amorphous In-Ga-Zn oxide (In:Ga:Zn = 2:3:1), Ga atom (with a share of the trapped electrons; neighbours O at 1.84, 1.88 and 1.89 Å; nearest metal In at 2.63 Å; 4.05 Å from the defect) at interstitial H (charge -1; as a hydroxyl; nearest metals Zn at 2.3 Å, Zn at 2.4 Å, Ga at 2.5 Å, Ga at 2.6 Å and Zn at 2.7 Å)
functional: r²SCAN ΔSCF
remark: not checked against measurements; a learned potential made the glass; metals trap two of the electrons, and in HSE06 such forms are almost never as stable as charge +1; without the cell's charged background, about 0.2 eV higher per unit of positive charge
EB(Ga 2p) − ⟨EB(Ga 2p, defect-free film)⟩: -0.53 eV

RuH2(PF3)2 on Al/Ru-terminated RuAl(110)
functional: rev-vdW-DF2
remark: this method missed its lab check; a bond is so stretched that an adsorbate may be little more than its pieces; a ligand is bound by another atom than usual
energy of formation from Ru(s), HF(g), PH3(g) and H2(g): -5.54 eV

amorphous ternary oxide containing indium and zinc in a mole ratio of 1 to 3, O atom (bonded to 4 Zn; 2.77 Å from the defect) at interstitial H (charge -1; as H on metal; nearest metals Zn at 1.6 Å, Zn at 1.9 Å, In at 2.2 Å, Zn at 3.0 Å and Zn at 3.1 Å)
functional: DFT (r2SCAN)
remark: not checked against measurements; a learned potential made the glass; usually not the lowest form at this charge; without the cell's charged background, about 0.2 eV higher per unit of positive charge; with the core hole its sign may differ
initial-state O 1s core-level binding energy shift relative to the O average in the defect-free film: -0.26 eV
defect-induced initial-state shift in the O 1s binding energy of the same atom: -0.04 eV

a Ga vacancy near the interface of Al2O3 on Ga-terminated GaAs(001), 0.8 Å into the GaAs from interface 1, the upper cation-terminated (001) face of GaAs against Al2O3, at a site bonded to 2 As + 2 O
functional: hybrid DFT (HSE06)
remark: one site in one model
spin-only total magnetic moment of the supercell, charge state -2: 1 μB
smallest O-O interatomic distance across the vacant site (charge state -2): 2.88 Å
Hirshfeld spin moment of the As atom carrying the most spin, charge state -2: 0.62 μB

Al0.25Ga0.75N/GaN(0001) with the Al0.25Ga0.75N coherently strained to the substrate, Al atom (bonded to 4 N at 1.89 to 1.91 Å; 3.9 Å from the defect's centre; 1.6 Å into the Al0.25Ga0.75N from the interface at the Ga face (0001) of GaN) at interstitial H (charge +1; 0.2 Å into the Al0.25Ga0.75N from the interface at the Ga face (0001) of GaN) in a stack
functional: r²SCAN ΔSCF on HSE06 geometries
remark: atoms' shifts narrowly missed their lab check; one small model of the interface; the alloy is an ordered stand-in; the frozen core made Al's shifts 12% off in test molecules
Al 2p core-level shift relative to the mean binding energy inside defect-free Al0.25Ga0.75N: 0.32 eV

m-HfO2(-111) (bare, then O exchanged for 2 Br, 0.8/nm²), recoil ejection of HfBr2 from the surface, HfBr2 kicked as a unit along the outward surface normal, shared ligands included, bound by 5 Hf-O and 3 Br-Hf bonds, Hf 1.98 Å below the topmost atom, 1.31 nm² supercell, T = 0 K
functional: DFT (r2SCAN)
mean Bader charge on the bonded O neighbors before the kick: -1.30 e

HF-induced splitting of GaCl2(H2O)-NH2 (GaN model cluster) at its Ga–N bond under aqueous conditions, pathway with the entering group first bound to the metal, at 1 M etchant with 3 more explicit waters
functional: LC-ωPBE-D3(BJ)/SMD//B3LYP-D4
remark: this method missed its lab check; the change with temperature is unreliable; the metal has fewer neighbors than in many solids, so may react far more easily than its film; the metal may hold too few waters; ωB97M-V's barriers on metals are below measured ones
log10(k_Eyring/s⁻¹) per bond at 80 °C with 1 mol/L etchant: 4.4

(V_O + F) complex near the SiO2/Si0.75Ge0.25(001) interface with Si0.75Ge0.25 coherently strained to Si, a-SiO2 side of interface 1, d = 0.4 Å
functional: hybrid DFT (HSE06)
remark: one site in one model; not checked against measurements
E_pass (vs. F2 molecules, EF at Si0.75Ge0.25 midgap, exothermic if negative): -3.33 eV
passivation energy E_pass (HF in, 1/2 H2 out, negative = exothermic) at midgap Fermi level of Si0.75Ge0.25: -0.42 eV